Computed values

DFT (LDA) gives the (010) facet of W$_{3}$V$_{2}$Ta (Cmmm, orthorhombic) (4.4-Å-thick slab) a near-Fermi-level density of states (DOS, window half-width ≈ 0.2 eV) of 1.256 states/eV per atom.